First-principles data

crystal; case; functional; remark; result
perovskite phase of LaLuO3; (001)-oriented film under -3% biaxial strain, space group P21/m, pseudocubic setting with a ≤ b; PBEsol; the same calculation in PBEsol on the r2SCAN+rVV10 structure missed its lab check; "a-axis high-frequency permittivity ε∞ 4.73; bb component of the electronic dielectric tensor 4.53; ε^∞_cc 4.79"
reaction N2* → 2 N* on Si-terminated TaSi2(10-12); -; harmonic transition-state theory on optB88-vdW//rev-vdW-DF2; the same calculation in rev-vdW-DF2 missed its lab check on barriers; "log10 k_fwd (s⁻¹) at 200 °C 2.4; log10 k_fwd (s⁻¹) at 300 °C 4.0; log10 k_fwd (s⁻¹) at 400 °C 5.1; log10 of the reactive sticking coefficient at 300 °C -8.5"
polar orthorhombic (Pca21) Hf0.5Zr0.5O2 with Gd on 12.5% of the cation sites and compensating vacancies on 3.12% of the O sites; stress-free, one quasi-random Hf14Zr14Gd4O62 cell; LDA; not checked against measurements; "a-axis length 5.206 Å; b-axis lattice constant 5.044 Å; lattice parameter c 5.087 Å"
monoclinic (P21/c) HfO2 with Al on 6.25% of the cation sites and compensating vacancies on 1.56% of the O sites, with the dopants filling adjacent cation planes in turn, normal to the polar phase's b axis; stress-free, Hf30Al2O63 cell; r²SCAN+rVV10; -; "monoclinic angle β 99.3 °; cell volume normalised by the number of cation sites 34.09 Å3"